GeNiPtSi in P2₁/m, No. 11, ε_[100] = +2%, uniaxial
functional: PBEsol
electronic DOS in a window of about ±0.2 eV centered on the Fermi energy: 0.363 states/eV per atom